[ωB97M-V/SMD//B3LYP-D4] aqueous cleavage of the Si-O bond of Si(C3H7)(OH)2-OSiH3 (a cluster model of a low-k film or a silane's monolayer) by HF, 3 additional explicit H₂O, etchant at 1 mol L⁻¹, associative reaction path (remark: this method missed its lab check): electronic energy of the product complex relative to the isolated reactants = -49.9 kJ/mol
[ωB97M-V/SMD//B3LYP-D4] HBr-mediated In–P bond scission in the InP model cluster InCl₂(H₂O)-PH₂ in water, microsolvated by 3 additional H2O, c(preassociated etchant) = 1 mol/L, entering ligand first adds to the metal center (remark: this method missed its lab check; includes the metal's uptake of water; the metal may hold too few waters): electronic energy of the product complex relative to the isolated reactants = -86.4 kJ/mol
[ωB97M-V/SMD//B3LYP-D4] HF-mediated Ge–O bond scission in the GeO₂ model cluster GeCl₃-OGeH₃ in water, 3 additional explicit H₂O, etchant at 1 mol L⁻¹, associative reaction path (remark: this method missed its lab check): electronic energy of the product complex relative to the isolated reactants = -47.8 kJ/mol
[ωB97M-V/SMD//B3LYP-D4] the aqueous cleavage of the Ge-Si bond of Ge(OH)3-SiH3 (a cluster model of SiGe) by HF, 3 further explicit waters, etchant at 1 mol/L, associative path (remark: this method missed its lab check): electronic energy of the product complex relative to the isolated reactants = -65.3 kJ/mol
[ωB97M-V/SMD//B3LYP-D4] wet-etch step in which aqueous HF₂⁻ breaks the Ge-Si bond of the SiGe cluster model Ge(OH)₃-SiH₃, 3 additional explicit H₂O, etchant at 1 mol L⁻¹, associative reaction path (remark: this method missed its lab check): electronic energy of the product complex relative to the isolated reactants = -60.8 kJ/mol
[ωB97M-V/SMD//B3LYP-D4] Si–N bond-breaking reaction between OH⁻ and a cluster mimicking silicon nitride (Si(NHSiH₃)₂(OH)-NHSiH₃) under aqueous conditions, 3 additional explicit H₂O, etchant at 1 mol L⁻¹, associative reaction path (remark: this method missed its lab check): electronic energy of the product complex relative to the isolated reactants = -102.2 kJ/mol
[ωB97M-V/SMD//B3LYP-D4] aqueous cleavage of the Si-H bond of Si(SiH3)(NH2)(OH)-H (a cluster model of silicon with nitrogen) by HF2⁻, 3 additional explicit H₂O, etchant at 1 mol L⁻¹, associative reaction path (remark: this method missed its lab check): electronic energy of the product complex relative to the isolated reactants = -154.7 kJ/mol
[ωB97M-V/SMD//B3LYP-D4] HF-mediated Ga–Sb bond scission in the GaSb model cluster Ga(OH)₂(H₂O)-SbH₂ in water, 3 added explicit waters, c(etchant) = 1 mol/L, via initial addition of the new group to the metal (remark: this method missed its lab check; includes the metal's uptake of water; the metal may hold too few waters): electronic energy of the product complex relative to the isolated reactants = -52.8 kJ/mol
[ωB97M-V/SMD//B3LYP-D4] aqueous-phase Ge–Ge cleavage reaction of GeH(OH)₂-GeH₃ (a cluster model for Ge) with HF, 3 additional explicit H₂O, etchant at 1 mol L⁻¹, associative reaction path (remark: this method missed its lab check): electronic energy of the product complex relative to the isolated reactants = -46.0 kJ/mol
[ωB97M-V/SMD//B3LYP-D4] Ge–O bond cleavage in Ge(OH)₃-OSiH₃ (a cluster model of SiGe oxide) by HF in aqueous solution, 3 additional explicit H₂O, etchant at 1 mol L⁻¹, associative reaction path (remark: this method missed its lab check): electronic energy of the product complex relative to the isolated reactants = -38.6 kJ/mol
[ωB97M-V/SMD//B3LYP-D4] F⁻ attack on a Ti(OH)₂F-OTi(OH)₃ cluster representing TiO₂ with Ti–O bond rupture in aqueous medium, 3 added explicit waters, c(etchant) = 1 mol/L, via initial addition of the new group to the metal (remark: this method missed its lab check; includes the metal's uptake of water; the metal may hold too few waters; forms with a further bridge, which can be much lower, were left out): electronic energy of the product complex relative to the isolated reactants = -82.3 kJ/mol
[ωB97M-V/SMD//B3LYP-D4] Ge(SiH₃)₂(OH)-GeH₃/OH⁻ etch reaction (SiGe cluster model, Ge-Ge bond breaking, aqueous), 3 additional explicit H₂O, etchant at 1 mol L⁻¹, associative reaction path (remark: this method missed its lab check): electronic energy of the product complex relative to the isolated reactants = -36.7 kJ/mol
[ωB97M-V/SMD//B3LYP-D4] H₂SO₄-mediated Si–O bond hydrolysis in Si(OSiH₃)(OH)₂–OSiH₃ (SiO₂ cluster model) in water, associative mechanism, 3 additional explicit waters, preformed etchant complex at 1 mol/L (remark: this method missed its lab check): electronic energy of the product complex relative to the isolated reactants = -25.0 kJ/mol
[ωB97M-V/SMD//B3LYP-D4] Si-Si bond cleavage in Si(OH)₂F-SiH₃ (a cluster model of silicon) by F⁻ in aqueous solution, 3 additional explicit H₂O, etchant at 1 mol L⁻¹, associative reaction path (remark: this method missed its lab check): electronic energy of the product complex relative to the isolated reactants = -186.6 kJ/mol
[ωB97M-V/SMD//B3LYP-D4] aqueous-phase Si–O bond cleavage by H2O in a Si(OSiH₃)(CH₃)₂-OSiH₃ cluster model of low-k organosilicate glass, neat H₂O, associative path, 3 added explicit H₂O (remark: this method missed its lab check): electronic energy of the product complex relative to the isolated reactants = -19.7 kJ/mol
[ωB97M-V/SMD//B3LYP-D4] H₂SO₄-mediated Si–O bond scission in the SiO₂ model cluster Si(OH)₂F-OSi(OH)₃ in water, associative mechanism, 3 additional explicit waters, preformed etchant complex at 1 mol/L (remark: this method missed its lab check): electronic energy of the product complex relative to the isolated reactants = -37.4 kJ/mol
[ωB97M-V/SMD//B3LYP-D4] aqueous cleavage of the Si-O bond of Si(C2H5)(OH)2-OSiH3 (a cluster model of a low-k film or a silane's monolayer) by HF with H3O⁺, associative mechanism, 3 additional explicit waters, preformed etchant complex at 1 mol/L (remark: this method missed its lab check): electronic energy of the product complex relative to the isolated reactants = -57.5 kJ/mol
[ωB97M-V/SMD//B3LYP-D4] Si–N bond cleavage by F⁻ in the silicon nitride cluster model Si(NH₂)₂F-NHSiH₃ in aqueous solution, 6 additional explicit H₂O, etchant at 1 mol L⁻¹, associative reaction path (remark: this method missed its lab check): electronic energy of the product complex relative to the isolated reactants = -90.1 kJ/mol
[ωB97M-V/SMD//B3LYP-D4] acid-mediated (H₃O⁺) hydrolytic rupture of the Si–O bond in the oxidized-SiGe model compound Si(OH)₃-OGe(OH)₃ in water, 3 additional explicit H₂O, etchant at 1 mol L⁻¹, associative reaction path (remark: this method missed its lab check; probably too high, as the hydronium must stay beside the bond): electronic energy of the product complex relative to the isolated reactants = -38.3 kJ/mol
[ωB97M-V/SMD//B3LYP-D4] HCl-mediated Ga–As bond scission in the GaAs model cluster GaCl₂(H₂O)-AsH₂ in water, microsolvated by 3 additional H2O, c(preassociated etchant) = 1 mol/L, entering ligand first adds to the metal center (remark: this method missed its lab check; includes the metal's uptake of water; the metal may hold too few waters): electronic energy of the product complex relative to the isolated reactants = -65.7 kJ/mol
[ωB97M-V/SMD//B3LYP-D4] HF-mediated Si–N bond cleavage in the Si(OH)₃-N(SiH₃)₂ cluster model of SiN_x in water, 3 additional explicit H₂O, etchant at 1 mol L⁻¹, associative reaction path (remark: this method missed its lab check): electronic energy of the product complex relative to the isolated reactants = -81.1 kJ/mol
[ωB97M-V/SMD//B3LYP-D4] aqueous reaction of water with the SiGe model cluster Si(OH)₃-GeH₃ that breaks the Si–Ge bond, neat H₂O, associative path, 3 added explicit H₂O (remark: this method missed its lab check): electronic energy of the product complex relative to the isolated reactants = -129.7 kJ/mol
[ωB97M-V/SMD//B3LYP-D4] aqueous cleavage of the Si-Si bond of Si(SiH3)(PH2)(OH)-SiH3 (a cluster model of silicon with phosphorus) by F⁻, 3 additional explicit H₂O, etchant at 1 mol L⁻¹, associative reaction path (remark: this method missed its lab check): electronic energy of the product complex relative to the isolated reactants = -124.0 kJ/mol
[ωB97M-V/SMD//B3LYP-D4] HCl-mediated Si–O bond scission in the SiO₂ model cluster Si(OSiH₃)F₂-OSiH₃ in water, associative mechanism, 3 additional explicit waters, preformed etchant complex at 1 mol/L (remark: this method missed its lab check): electronic energy of the product complex relative to the isolated reactants = 3.6 kJ/mol